{"compound": "ordered CdS₀.₄Se₀.₆", "space_group": "R3m", "system": "ε_biax = -1% in the (0001) plane", "method": "r²SCAN", "lowest Γ-point phonon frequency excluding acoustic modes (imaginary reported as negative) [cm⁻¹]": 24.25}
{"compound": "3R-MoS₂", "system": "under uniaxial strain of +2% in the [1-100] direction", "method": "rSCAN", "calculated band gap [eV]": 1.0}
{"compound": "PbCd5Te3S3", "space_group": "P1", "method": "SOGGA", "harmonic mean of the directional hole effective masses [m₀]": 0.788, "ΔH_mix relative to PbCd₅S₆ (R3) and PbCd₅Te₆ (R3) [meV/atom]": -8.915}
{"compound": "Mo₂IrNi", "space_group": "P4/mmm", "method": "LDA", "volume per atom [Å3/atom]": 13}
{"compound": "TaTi₂AlB", "space_group": "P4/mmm", "method": "PBEsol", "volume per atom [Å3/atom]": 15}
{"compound": "NbRuIrCo", "space_group": "Pmmm", "system": "biaxially strained by +1.6% in the (001) plane, cell otherwise fixed", "method": "HSE06", "electronic density of states near the Fermi level (within about 0.2 eV) [states/eV per atom]": 0.482, "mean Fermi velocity ⟨vF⟩ [10⁵ m/s]": 5.778, "strain-induced change in total energy [meV/atom]": 14.56, "mean in-plane normal stress in the tension-positive convention [GPa]": 10.34}
{"compound": "MoTa2VC3", "space_group": "R3m", "method": "SevenNet-0 (machine-learned potential)", "G_VRH [GPa]": 74.61, "Young's modulus (Voigt–Reuss–Hill average) [GPa]": 196.9, "single-crystal elastic constant C11 [GPa]": 292.0, "single-crystal elastic constant C12 [GPa]": 137.5, "single-crystal elastic constant C13 [GPa]": 133.7, "single-crystal elastic constant C33 [GPa]": 246.3}
{"compound": "Rb2AgCuTe2", "space_group": "P-6m2", "method": "GW (G0W0 from HSE06)", "calculated smallest direct gap [eV]": 1.598}